Calculated properties

B3LYP-D3(BJ) run on BCl₃ (250 °C) finished: reaction energy on oxide = -0.72 eV
PySCF (B3LYP, small basis) run on SiHMeCl(NMe2), 150 °C finished: reaction energy on oxide = -0.58 eV, log10 of the selectivity toward oxide = 5.82
B3LYP-D3(BJ) run on BMe2(SMe), 450 °C finished: reaction energy on oxide = -0.55 eV
PySCF (B3LYP, small basis) run on B(OMe)2(N1CC1), 450 °C finished: reaction energy on oxide = -0.49 eV, log10 of the selectivity toward oxide = 2.94, log10 of the exposure required to coat the hole, in Pa·s = 6.18, log₁₀(fraction of the slower surface coated) = -2.45